CoNi₂PtSi₂ in P4mm was studied in LDA, where its density of electronic states g(E) within roughly 0.2 eV on either side of the Fermi level equals 0.560 states/eV per atom.

Within GGA-PBEsol, Au₅Co in Cmmm (remark: not the ground state) is found to have a density of electronic states g(E) within roughly 0.2 eV on either side of the Fermi level of 0.900 states/eV per atom, a spin polarization around the Fermi energy of -66.94 %, an arithmetic mean of the Voigt and Reuss shear moduli of 26.23 GPa, a VRH Young's modulus of 74.88 GPa, a largest single-site spin moment (m_max) of 1.792 Bohr magnetons and a Hill-averaged Poisson ratio of 0.427.

Within r²SCAN+rVV10+SOC, Sn₂TaV in I4mm is found to have a density of electronic states g(E) within roughly 0.2 eV on either side of the Fermi level of 0.781 states/eV per atom and an average Fermi velocity of 3.105 10⁵ m/s.

Within r²SCAN, ordered Pd₄Te₀.₅S₀.₅ in P4̄ (-1.6% biaxial strain in the (001) plane) is found to have a density of electronic states g(E) within roughly 0.2 eV on either side of the Fermi level of 0.453 states/eV per atom, a total energy per atom referenced to zero strain of 3.162 meV atom⁻¹ and a mean in-plane stress σ_∥ (positive = tensile) of -1.899 GPa.

Within optB88-vdW, As₂NbZr in P6₃mc is found to have a density of electronic states g(E) within roughly 0.2 eV on either side of the Fermi level of 0.556 states/eV per atom.

Within AM05, Y2RhAuAl4 in Amm2 is found to have a density of electronic states g(E) within roughly 0.2 eV on either side of the Fermi level of 0.481 states/eV per atom.

AuNi₇ in Fm3̄m was studied in HSE06 (remark: doubtful: the cells may be in different spin or electronic states, so their differences needn't come from the stated change), where its density of electronic states g(E) within roughly 0.2 eV on either side of the Fermi level equals 0.213 states/eV per atom, its spin polarization around the Fermi energy equals 16.26 % and its largest single-site spin moment (m_max) equals 1.188 Bohr magnetons.

Au₂Cu₃ in I4/mmm (at 3 GPa) was studied in LAK, where its density of electronic states g(E) within roughly 0.2 eV on either side of the Fermi level equals 0.268 states/eV per atom.

HfPtS₂ in R3̄m was studied in GGA-PBEsol, where its density of electronic states g(E) within roughly 0.2 eV on either side of the Fermi level equals 0.625 states/eV per atom, its average Fermi velocity equals 4.015 10⁵ m/s, its direction-averaged ω_p equals 4.369 eV, its ħω_p,ab equals 3.989 eV, its c-axis unscreened plasma energy equals 5.043 eV and its ⟨ρλ⟩ (orientational average) equals 13.13 10⁻¹⁶ Ω m².

Ni₃Pt in R3̄m (+3% shear strain between [1-100] and [0001]) was studied in r²SCAN, where its density of electronic states g(E) within roughly 0.2 eV on either side of the Fermi level equals 0.922 states/eV per atom, its average Fermi velocity equals 3.709 10⁵ m/s, its spin polarization around the Fermi energy equals -66.17 %, its largest single-site spin moment (m_max) equals 0.899 Bohr magnetons, its total energy per atom referenced to zero strain equals 3.257 meV atom⁻¹ and its τ_shear equals 2.886 GPa.

Within TASK, IrRh₂Sb in I4/mmm is found to have a density of electronic states g(E) within roughly 0.2 eV on either side of the Fermi level of 1.293 states/eV per atom and an average Fermi velocity of 2.588 10⁵ m/s.

Within HSE12s, CuHfPdSn in F4̄3m is found to have a density of electronic states g(E) within roughly 0.2 eV on either side of the Fermi level of 0.288 states/eV per atom, an average Fermi velocity of 8.191 10⁵ m/s, an arithmetic mean of the Voigt and Reuss shear moduli of 38.50 GPa, a VRH Young's modulus of 106.1 GPa, an elastic stiffness coefficient c11 of 165.0 GPa and an elastic stiffness coefficient c12 of 134.1 GPa.

Ge₂N₂S in I4/mmm was studied in r²SCAN+SOC, where its density of electronic states g(E) within roughly 0.2 eV on either side of the Fermi level equals 0.299 states/eV per atom.

ScS (scandium monosulfide) in P6₃/mmc was studied in r²SCAN, where its density of electronic states g(E) within roughly 0.2 eV on either side of the Fermi level equals 0.535 states/eV per atom, its average Fermi velocity equals 4.343 10⁵ m/s, its arithmetic mean of the Voigt and Reuss shear moduli equals 67.03 GPa, its VRH Young's modulus equals 165.5 GPa, its elastic stiffness coefficient c11 equals 167.4 GPa and its elastic stiffness coefficient c12 equals 48.21 GPa.

CoSiTi in P6̄2m was studied in r²SCAN (remark: doubtful: the average over energy may be far from the value at the Fermi level itself, and can even change the other way), where its density of electronic states g(E) within roughly 0.2 eV on either side of the Fermi level equals 0.648 states/eV per atom.

AlCu₄Ta in F4̄3m was studied in r²SCAN+rVV10, where its density of electronic states g(E) within roughly 0.2 eV on either side of the Fermi level equals 0.844 states/eV per atom.

Within WC, MgRh2NiC in P4/mmm is found to have a density of electronic states g(E) within roughly 0.2 eV on either side of the Fermi level of 0.286 states/eV per atom.

C₃Mo₂NbTa in R3m was studied in WC, where its density of electronic states g(E) within roughly 0.2 eV on either side of the Fermi level equals 0.473 states/eV per atom.

Within optB88-vdW, 3R-tantalum disulfide in R3m (-1% biaxial strain in the (0001) plane) is found to have a density of electronic states g(E) within roughly 0.2 eV on either side of the Fermi level of 0.788 states/eV per atom, an average Fermi velocity of 2.561 10⁵ m/s, a total energy per atom referenced to zero strain of 3.481 meV atom⁻¹ and a mean in-plane stress σ_∥ (positive = tensile) of -2.669 GPa.

CaLaSi₂ in Pmc2₁ was studied in SOGGA, where its density of electronic states g(E) within roughly 0.2 eV on either side of the Fermi level equals 0.707 states/eV per atom.

ordered In₁.₅Al₀.₅Se₃ in R3 (+1.5% biaxial strain in the (0001) plane, other dimensions held) was studied in r²SCAN+SOC, where its density of electronic states g(E) within roughly 0.2 eV on either side of the Fermi level equals 0.083 states/eV per atom, its total energy per atom referenced to zero strain equals 5.703 meV atom⁻¹ and its mean in-plane stress σ_∥ (positive = tensile) equals 2.389 GPa.

GeIr in P2₁3 was studied in HSE06, where its density of electronic states g(E) within roughly 0.2 eV on either side of the Fermi level equals 0.092 states/eV per atom, its arithmetic mean of the Voigt and Reuss shear moduli equals 63.64 GPa, its VRH Young's modulus equals 175.4 GPa, its elastic stiffness coefficient c11 equals 328.7 GPa, its elastic stiffness coefficient c12 equals 194.3 GPa and its elastic stiffness coefficient c44 equals 61.36 GPa.

AlGeSc₂Si in Imm2 was studied in optPBE-vdW, where its density of electronic states g(E) within roughly 0.2 eV on either side of the Fermi level equals 0.514 states/eV per atom.

HfIrRhSn in I4̄m2 was studied in SCAN+rVV10, where its density of electronic states g(E) within roughly 0.2 eV on either side of the Fermi level equals 0.235 states/eV per atom and its average Fermi velocity equals 2.811 10⁵ m/s.